We ran r2SCAN meta-GGA on ordered Lu2Te2.5S0.5 (Pm, No. 6) and found that its hole effective mass (harmonic mean over directions) is 0.304 m0, its maximum zone-centre vibrational frequency of the computational cell is 257.3 cm⁻¹ and its mixing energy relative to Lu2Te3 and Lu2S3 in the P21/m structure is 8.686 meV/atom.
We ran r2SCAN meta-GGA on Sn3Ge2C (I-4m2, No. 119) (uniaxially strained by +2% along [001]) and found that its calculated energy gap is 0.00 eV.
When CsRbPdCl4 (Pmmm, No. 47) is calculated with r2SCAN+SOC (remark: doubtful), the hole effective mass (harmonic mean over directions) is 4.528 m0.
When ordered Sr0.25Ca0.75Ge (Cm, No. 8) is calculated with r2SCAN meta-GGA, the Sr–neighbour distance averaged over the 15 closest atoms is 3.574 Å and the Ca–neighbour distance averaged over the 15 closest atoms is 3.563 Å.
We ran MACE-MPA-0 (machine-learned potential) on Hf3C2N (P-3m1, No. 164) and found that its bulk modulus B_0 is 273 GPa.
When TiRu2PtAl2 (Cmmm, No. 65) is calculated with optPBE-vdW (remark: without LO-TO splitting), the highest optical phonon frequency at Γ is 332 cm⁻¹.
We ran DFT-LDA on Al2B3P5 (Imm2, No. 44) (remark: doubtful: it includes the strain energy of another functional's geometry) and found that its E_f is -0.35 eV per atom.
We ran DFT (PBEsol) on ZrAu2Zn (P4/mmm, No. 123) (remark: without LO-TO splitting) and found that its highest optical phonon frequency at Γ is 178 cm⁻¹.
We ran DFT (PBEsol) on Ti2HfNi (P4/mmm) and found that its C13 is 105.6 GPa, its C33 is 176.8 GPa, its C44 is 73.77 GPa, its unscreened plasma energy averaged over polarisation directions is 3.802 eV, its Drude plasma frequency for light polarized in the basal plane is 3.929 eV and its Drude ħω_p (c-axis component) is 3.535 eV.
When AgInTe2 (I-42m, No. 121) (+1% equibiaxial strain in (110), other strain components zero) is calculated with vdW-DF2, the calculated minimum direct band gap is 0.513 eV. When unstrained AgInTe2 (I-42d) is measured, the smallest direct gap is 1.12 eV (300 K, absorption).
When ordered Mo0.75W0.25Ge2 (Immm, No. 71) is calculated with DFT (PBEsol), the electronic DOS in a window of about ±0.4 eV centered on the Fermi energy is 0.262 states/eV per atom, the maximum zone-centre vibrational frequency of the computational cell is 265.8 cm⁻¹ and the mixing energy relative to WGe2 and MoGe2 in the I4/mmm structure is -0.990 meV/atom.
When Mg3S2Se (Immm, No. 71) is calculated with G0W0+BSE, the real part of the complex refractive index at 589 nm with excitonic effects is 2.439.
We ran HSE06 hybrid DFT on ZrTi3O2S2 (P3m1, No. 156) and found that its electronic DOS in a window of about ±0.2 eV centered on the Fermi energy is 0.496 states/eV per atom.
When Na6OSe2 (P-3m1) is calculated with HSE06 hybrid DFT (remark: doubtful), the hole effective mass (harmonic mean over directions) is 1.313 m0.
When Zr6PdSi2 (P-62m, No. 189) is calculated with HSE06 hybrid DFT, the V/N is 19.8 Å³/atom.
We ran r2SCAN meta-GGA on 15R-ZnS (R3m, No. 160) (+3% (0001) biaxial strain) and found that its ρ is 3.962 g cm⁻³, its mean nearest-neighbour (NN) spacing is 2.345 Å, its shortest S nearest-neighbour distance is 2.342 Å, its maximum distance from S to its first-shell neighbors is 2.377 Å and its strain perpendicular to the (0001) plane is -1.725 %. In the lab, unstrained ZnS (phase not stated) shows a density of 4.09 g/cm³ (Irtran 2).
We ran HSE06 hybrid DFT on CsRbNa2BrCl3 (Cm, No. 8) (remark: without LO-TO splitting) and found that its highest optical phonon frequency at Γ is 181 cm⁻¹.
When Ba2Ca2As2O (I4/mmm, No. 139) is calculated with r2SCAN meta-GGA, the V/N is 27.0 Å³/atom.
We ran SCAN on Ge6S5Te (C2/m, No. 12) (remark: doubtful: the gap is so narrow that the bands may be crossed or inverted) and found that its calculated energy gap is 0.06 eV.
We ran PET-MAD-S 1.6 (machine-learned potential) on Pb4SSe2Te (P4/mmm, No. 123) (+1% equibiaxial strain in (001), other strain components zero) (remark: without LO-TO splitting) and found that its highest optical phonon frequency at Γ is 186 cm⁻¹.
We ran DFT (PBEsol) on LaCu2Al3 (P6/mmm, No. 191) (remark: without LO-TO splitting) and found that its highest optical phonon frequency at Γ is 416 cm⁻¹.
When 9R-BaRuO3 (uniaxially strained by -3.6% along [11-20]) is calculated with DFT (PBEsol), the lowest zone-center optical phonon frequency (negative if imaginary) is 51.19 cm⁻¹.
When KHO (Cmc21, No. 36) is calculated with DFT (PBEsol) (remark: without LO-TO splitting), the highest optical phonon frequency at Γ is 3279 cm⁻¹.
We ran DFT-LDA on CaMgZn2Al (I-4m2, No. 119) and found that its electronic DOS in a window of about ±0.2 eV centered on the Fermi energy is 0.500 states/eV per atom.
When Cs2Sn2Br5I (Amm2, No. 38) is calculated with HSE06 hybrid DFT, the conduction-band effective mass is 0.19 m0.
We ran PET-MAD-S 1.6 (machine-learned potential) on KNaMg2Bi2 (P4mm, No. 99) and found that its lowest zone-center optical phonon frequency (negative if imaginary) is 60.83 cm⁻¹.
We ran TM on GaBAs2 (P3m1) and found that its V/N is 17.7 Å³/atom.
We ran PET-OMat-S (machine-learned potential) on Ca10CuAg (I4/mmm, No. 139) (-1.2% (110) biaxial strain) and found that its lowest zone-center optical phonon frequency (negative if imaginary) is 47.70 cm⁻¹.
We ran r2SCAN-L on Ba2VSbO6 (Fm-3m, No. 225) and found that its electronic DOS in a window of about ±0.2 eV centered on the Fermi energy is 0.556 states/eV per atom, its spin polarisation of the electronic states near the Fermi level is 100 % and its maximum local spin moment is 1.854 μB.
We ran rev-vdW-DF2 on Au2GeSb (R3m, No. 160) and found that its electronic DOS in a window of about ±0.2 eV centered on the Fermi energy is 0.456 states/eV per atom and its ⟨v_F⟩ is 8.575 10⁵ m/s.
We ran DFT (PBEsol) on Si2CGe (P63mc, No. 186) (-2.25% equibiaxial strain in (0001), other strain components zero) and found that its electronic DOS in a window of about ±0.2 eV centered on the Fermi energy is 0.245 states/eV per atom, its strain energy E_s is 11.71 meV/atom and its average in-plane stress (tensile positive) is -5.227 GPa.
We ran HSE06 hybrid DFT on HfCuGa (P-6m2) and found that its C33 is 213.1 GPa, its C44 is 104.2 GPa, its maximum zone-centre vibrational frequency of the computational cell is 244.3 cm⁻¹, its VRH Poisson's ratio is 0.226, its polycrystalline longitudinal elastic wave velocity v_l is 4.857 km/s and its speed of sound (shear waves, polycrystal) is 2.890 km/s.